* hexagonal Co13Pt3 [P-6m2]: DFT-r2SCAN ΔH_f -0.05 eV atom⁻¹
* Al2SeO6 [P42/mnm]: an optimally tuned hybrid (PBE-based) tuned fraction of short-range exact exchange 29.2 %, Wannier spread Ω of the orbital used for tuning 0.77 Å²
* monoclinic Mg2O8Te3 [C2/c]: DFT-HSE06 calculated smallest direct band-gap energy E_g,dir 4.89 eV, calculated SOC-corrected band gap 4.76 eV
* hexagonal Hf3Te4 [P63/m], (10-10) surface plane: RPBE RPBE-calculated hydrogen adsorption energy ΔE_H* -1.25 eV, ΔE_ads(OH) at the RPBE level -2.58 eV, H adsorption energy minus OH adsorption energy (RPBE) 1.33 eV